crystal & symmetry & method & polycrystalline shear modulus in the Voigt-Reuss-Hill approximation [GPa] & aggregate Young's modulus Y (VRH) [GPa] & VRH Poisson's ratio & longitudinal wave velocity of the polycrystalline aggregate [km/s] & v$_{t}$ (polycrystal) [km/s] & θ$_{D}$ from the mean sound velocity [K] \\
\hline
Ag$_{3}$Cu$_{2}$NiSn$_{2}$ & Amm2 & PET-OMat-S (machine-learned potential) & 23.98 & 66.02 & 0.377 & 3.618 & 1.610 & 211.3 \\